Calculated properties

We ran DFT-r2SCAN on the (11-20) surface of hexagonal diamond Si (space group P63/mmc) (7.7 Å film, hydrogen-capped) and found that its conduction band minimum below the vacuum level is 3.1 eV. We ran DFT-PBEsol on B2AsN (space group Cm) and found that its crystal density is 4.935 g/cm³, its average nearest-neighbour interatomic distance is 1.713 Å, its lattice constant a is 5.151 Å, its length of lattice vector b is 8.856 Å, its c-axis lattice parameter is 4.893 Å and its conventional unit-cell parameter β is 90.19 °. When Sb substituting for Si in MnP-type NiSi (space group Pnma) (1 in 16) is calculated with DFT-PBEsol, the lattice constant a is 5.146 Å, the length of lattice vector b is 3.392 Å, the c-axis lattice parameter is 5.554 Å, the mean dopant–neighbour distance over the 8 closest atoms is 2.548 Å and the relative variation of the volume per atom is 2.735 %. When palladium replacing nickel in tetragonal AlNiCo2 (space group I4/mmm) (sublattice concentration 1/8) is calculated with DFT-PBEsol, the lattice constant a is 3.536 Å, the c-axis lattice parameter is 7.094 Å, the mean dopant–neighbour distance over the 12 closest atoms is 2.551 Å and the relative variation of the volume per atom is 1.478 %. When the (11-20) surface of Al2PSb (space group P3m1) (10.2 Å film) is calculated with DFT (LDA) (remark: doubtful: it includes the strain energy of another functional's geometry), the E_surf is 0.6 J m-2. When the (010) surface of orthorhombic Mo2WTa2 (space group Fmmm) (9.1-Å-thick slab) is calculated with DFT-r2SCAN, the D(E) averaged from about 0.2 eV below to about 0.2 eV above EF is 0.723 states/eV per atom. We ran PET-OMat-S (machine-learned potential) on FeCo2Pd2 (space group C2/m) and found that its heat of formation is 0.0 eV/atom. We ran DFT-PBEsol on hafnium replacing titanium (site 1 of 3) in orthorhombic Ti3NbSi4 (space group Pmmm) (+1% biaxial strain in the (001) plane (indexed on the ordered cell), 8.33% Hf doping) and found that its lattice constant a is 3.584 Å, its length of lattice vector b is 4.355 Å, its c-axis lattice parameter is 7.554 Å, its mean dopant–neighbour distance over the 12 closest atoms is 2.821 Å and its relative variation of the volume per atom is 0.660 %.